Simulation summary

Compound, Space group, System, Functional, Result
orthorhombic Rh-Cu-Al compound Rh4CuAl3, No. 47, P = 4.5 GPa, OFR2, "near-Fermi-level density of states (DOS, window half-width ≈ 0.2 eV) 0.418 states/eV per atom"
monoclinic lithium nickel iodide LiNiI4, No. 10, -, PBEsol+SOC, "near-Fermi-level density of states (DOS, window half-width ≈ 0.2 eV) 0.648 states/eV per atom; largest atomic spin magnetic moment 0.736 Bohr magnetons; maximum absolute local orbital moment 0.029 Bohr magnetons"
SnCd2S2Se, I4mm, +1.5% biaxial strain in the (110) plane, HSE06 hybrid DFT, "near-Fermi-level density of states (DOS, window half-width ≈ 0.2 eV) 0.085 states/eV per atom"
tetragonal calcium nickel antimonide CaNi2Sb2, No. 129, -, HSE12s, "near-Fermi-level density of states (DOS, window half-width ≈ 0.2 eV) 0.366 states/eV per atom"
tetragonal strontium hafnium lead selenide Sr2HfPbSe6, No. 99, -, r2SCAN meta-GGA, "near-Fermi-level density of states (DOS, window half-width ≈ 0.2 eV) 0.461 states/eV per atom"
orthorhombic Zr-Sc-Co compound Zr2ScCo3, No. 71, keeping the Zr2ScRh3 lattice, r2SCAN meta-GGA, "near-Fermi-level density of states (DOS, window half-width ≈ 0.2 eV) 0.848 states/eV per atom"
tetragonal manganese ruthenium indium nitride Mn2RuInN, No. 123, -, SCAN, "near-Fermi-level density of states (DOS, window half-width ≈ 0.2 eV) 0.719 states/eV per atom; degree of spin polarisation around EF -14.85 %; largest atomic spin magnetic moment 3.469 Bohr magnetons"
hexagonal ditungsten trinitride, No. 194, -, vdW-DF3-opt1, "near-Fermi-level density of states (DOS, window half-width ≈ 0.2 eV) 0.402 states/eV per atom"